Calculated properties

[DFT (PBEsol)] FeNi3P2 in C2/c (remark: doubtful: it relaxed to a cell whose proportions differ from the given one's by over 8%): energy of formation = -0.58 eV/atom
[r2SCAN+D3(BJ)] monoclinic TaPtSe2Te2 in Pm, no. 6: energy of formation = -0.47 eV/atom
[optB88-vdW] rhombohedral FeCo2Ni in R3m, no. 160 (remark: doubtful: it includes the strain energy of another functional's geometry): energy of formation = 0.03 eV/atom
[DFT (PBEsol)] LaScP2 in R-3m: energy of formation = -1.50 eV/atom
[DFT (PBEsol)] orthorhombic CdHg2STe2 in Imm2, no. 44: energy of formation = -0.25 eV/atom
[DFT (PBEsol)] monoclinic Pb8Cd2TeS3Se6 in Pm, no. 6: energy of formation = -0.49 eV/atom
[PET-MAD-S 1.6+D3(BJ) (machine-learned potential)] monoclinic InAt3 in C2/m, no. 12, nanosheet, number of layers: 1: energy of formation = -0.53 eV/atom
[DFT (r2SCAN)] orthorhombic MgZr3 in Pmmn, no. 59: energy of formation = 0.04 eV/atom
[DFT (LDA)] CsTl3Cd2Ti2O8 in P-4 (remark: doubtful: it includes the strain energy of another functional's geometry): energy of formation = -1.88 eV/atom
[SOGGA] tetragonal Y2ZrSb3 in I4/mmm, no. 139 (remark: doubtful: it includes the strain energy of another functional's geometry): energy of formation = -0.95 eV/atom
[r2SCAN+SOC] rhombohedral Ca3TaNb3N8 in R-3m, no. 166 (remark: doubtful: it includes the strain energy of another functional's geometry): energy of formation = -1.33 eV/atom
[DFT (r2SCAN)] triclinic Li2Sc2TiRu3O12 in P1, no. 1: energy of formation = -2.33 eV/atom
[DFT (PBEsol)] monoclinic CoNiB2 in C2/m, no. 12: energy of formation = -0.38 eV/atom
[optPBE-vdW] CsKTi2O12I2 in C2 (remark: doubtful: it includes the strain energy of another functional's geometry): energy of formation = -1.71 eV/atom
[DFT (r2SCAN)] orthorhombic In3GaAs4 in Amm2, no. 38: energy of formation = -0.32 eV/atom
[MACE-MPA-0 (machine-learned potential)] tetragonal MnNiN2 in I-42d, no. 122: energy of formation = -0.09 eV/atom
[PET-MAD-S 1.6 (machine-learned potential)] HfZr3Mo2Si4 in Amm2: energy of formation = -0.88 eV/atom
[rev-vdW-DF2] monoclinic La4H8BrCl3 in Pm, no. 6: energy of formation = -1.30 eV/atom
[optB86b-vdW] Rh8Cu in I4/mmm (remark: doubtful: it includes the strain energy of another functional's geometry): energy of formation = 0.06 eV/atom
[DFT (r2SCAN)] orthorhombic Sc4CSeS in Imma, no. 74: energy of formation = -1.37 eV/atom
[N12] orthorhombic Sc3Mn2IrSn3 in Amm2, no. 38: energy of formation = -0.50 eV/atom
[DFT (PBEsol)] monoclinic Hg3S2Se in Cc, no. 9: energy of formation = -0.20 eV/atom
[SevenNet-0 (machine-learned potential)] tetragonal SrIrGe3 in I4mm, no. 107: energy of formation = -0.54 eV/atom
[DFT (r2SCAN)] tetragonal HfTaMn2 in P4/mmm, no. 123 (remark: doubtful: it includes the strain energy of another functional's geometry): energy of formation = -0.06 eV/atom